Computed values

Calculations on a (100)-oriented MnFe₂Ni₃ surface in P4/nmm, No. 129 (7.0 Å slab) with DFT-HSE06 yield a density of states within about 0.2 eV of the Fermi energy of 0.328 states/eV per atom, a spin polarization P close to the Fermi level of -33.41 % and a maximum spin magnetic moment on a single atom of 4.227 μ_B. Calculations on Na₅AgAs₂ in C2/m, No. 12 with M06-HF yield a median optical transition energy E_med of 7.776 eV. With DFT-HSE06, we obtain for a neutral N monovacancy (site 2 of 3) in In₄N₃As in P3m1, No. 156 (32-atom cell, chemical potentials of the pure elements) (remark: doubtful: it includes the strain energy of another functional's geometry) an E_form of 1.61 eV. Calculations on an In substitutional on Bi in Pt₂BiSe₃ in R3̄m, No. 166 (1 of 4 replaced) with DFT (LDA) yield a density of states within about 0.4 eV of the Fermi energy of 0.388 states/eV per atom. With DFT-HSE06, we obtain for Tl₂ZrBr₆ in C2/m, No. 12 a minimum nearest-neighbour distance of 2.621 Å. With DFT (LDA), we obtain for a neutral S monovacancy (next to 1 Be, 1 Cd and 2 Zn) in Be₂Cd₂Zn₃S₇ in Cm, No. 8 (42-atom cell, chemical potentials of the pure elements) (remark: doubtful: it includes the strain energy of another functional's geometry) an E_form of 3.85 eV. Calculations on ScNi₂ in Fd3̄m, No. 227 with DFT-PBEsol (remark: doubtful: the average over energy may be far from the value at the Fermi level itself, and can even change the other way) yield a density of states within about 0.4 eV of the Fermi energy of 0.803 states/eV per atom. Calculations on Pb substituting for Sn in ZnSnAsSb in Cc (1 in 8) with optB86b-vdW (remark: doubtful: it includes the strain energy of another functional's geometry) yield an energy of substitution of 0.59 eV. Calculations on ordered InAs₀.₄P₀.₄Sb₀.₂ in P1, No. 1 with DFT-HSE06 (remark: doubtful: it includes the strain energy of another functional's geometry) yield a ΔH_mix relative to In₅As₄Sb (I4̄) and In₅P₄Sb (I4̄) of 1.512 meV atom⁻¹. With DFT-r2SCAN, we obtain for a neutral O monovacancy (site 2 of 4) in UPb₂TeO₈ in P2₁/c, No. 14 (24-atom supercell) a calculated widest band gap in the vicinity of the Fermi level of 1.192 eV and a calculated energy of the lowest unoccupied state relative to the highest occupied state of 1.192 eV. Calculations on Hf₆NiSe₂ in P31m, No. 157 with PBEsol+DMFT yield a largest screened d-shell local moment in the paramagnetic phase of 0.070 μ_B and a largest instantaneous d-shell magnetic moment of 1.067 μ_B. Calculations on a thin film exposing the (110) face of ordered CaSnAs₀.₅P₀.₅ (roughly 12 Å in thickness, outermost Ca sites occupied by Sr) with DFT-HSE06 yield a calculated E_gap of 0.00 eV. Calculations on BaSrZnSeO₆ in F4̄3m, No. 216 with DFT-HSE06 yield a calculated E_gap of 1.69 eV. With DFT-HSE06, we obtain for a (110)-oriented Ba₂EuReO₆ surface in Fm3̄m, No. 225 (11.9 Å slab) (remark: not the ground state) a net magnetic moment μ of 0.80 μB per atom. With DFT-r2SCAN, we obtain for a neutral Mg monovacancy in MgRh₂Al in Fm3̄m, No. 225 (32-atom supercell) a density of states within about 0.4 eV of the Fermi energy of 0.379 states/eV per atom. Calculations on In substituting for V in MoVTe4 in P-3m1 (1 in 6) with DFT-r2SCAN (remark: doubtful: the moment doesn't fit the electron count, so bands are partly filled on this k-mesh) yield a net spin magnetisation per cell of 7.14 μ_B and a maximum spin magnetic moment on a single atom of 1.985 μ_B. With DFT-HSE06, we obtain for a (010)-oriented TiSn₂ surface in Fddd, No. 70 (4.8 Å slab) a work function of 3.79 eV. Calculations on the (110) surface of SrZrPd2 in P4/mmm (9.6 Å film) with DFT-HSE06 (remark: doubtful: it includes the strain energy of another functional's geometry) yield a surface energy of 0.81 J/m². With DFT-r2SCAN, we obtain for the (010) surface of Mn2TiSe4 in Cm (8.7 Å film) a work function of 5.17 eV. Calculations on O substituting for B in Ru7B3 in P63mc (1 in 12) with DFT-HSE06 (remark: doubtful: it includes the strain energy of another functional's geometry) yield an energy of substitution of 1.95 eV. With DFT-r2SCAN, we obtain for a (112̄0)-oriented ordered Ga₀.₇₅Al₀.₂₅P₀.₅Sb₀.₅ surface in P3m1, No. 156 (6.1 Å slab) an avg. NN distance rNN of 2.413 Å, a z_max − z_min of the slab's atomic positions of 4.878 Å and a minimum nearest-neighbour distance of 2.305 Å. Calculations on a (112̄0)-oriented Na₂AgAuTe₂ surface in P6̄m2, No. 187 (4.7 Å slab) with MACE-MPA-0 (machine-learned potential) yield a surface energy of 0.31 J/m². Calculations on the (11-20) surface of V3AgS6 in R-3 (5.5 Å film) with DFT-r2SCAN (remark: doubtful: the reference from which the result counts may be unsound) yield a surface energy of 0.34 J/m². Calculations on a neutral Si-on-Rh antisite defect in Ti₂RhSi₂ in P4/mbm, No. 127 (30-atom supercell) with DFT-r2SCAN yield a density of states within about 0.4 eV of the Fermi energy of 0.603 states/eV per atom. With r2SCAN+D3(BJ), we obtain for a Nb substitutional on Ti in 1T-titanium disulphide (1 of 9 replaced) an a of 3.398 Å, a c-axis length of 5.719 Å, a mean dopant-site bond length (CN = 6) of 2.450 Å and a per-atom volume change ΔV/V0 of 0.048 %. With HSE06+D3(BJ), we obtain for a sheet of Pd2Te2SeS in P3m1 (3 layers) a calculated E_gap of 0.00 eV. Calculations on a neutral Y vacancy (next to 1 Cu and 6 Pd) in Y4Pd3Cu in Pmm2 (32-atom cell) with DFT-r2SCAN yield an average displacement of first-nearest-neighbor atoms away from the defect site of 0.047 Å and a maximum host-atom displacement Δr_max of 0.107 Å. Calculations on Mn₆Co₅Pt in Immm, No. 71 with DFT-HSE06 yield a calculated E_gap of 0.00 eV. Calculations on an Ag substitutional on Cu (next to 4 Al, 4 Cu and 3 Ir) in Ir₃Cu₄Al₃ in P1̄, No. 2 (1 of 12 replaced) with PET-OMat-S (machine-learned potential) yield an energy of substitution of 0.41 eV. With SOGGA, we obtain for the (010) surface of TiTaMo2 in Cmcm (8.9 Å film) a work function of 4.60 eV. With AM05, we obtain for H substituting for O (site 3 of 4) in beta-Sr2SiO4 in P21/c (1 in 16) a net spin magnetisation per cell of 1 μ_B and a maximum spin magnetic moment on a single atom of 0.313 μ_B. Calculations on the (100) surface of Ba2MgAs2 in Cmc21 (6.8 Å film) with DFT-HSE06 yield a calculated direct band gap of 0.672 eV.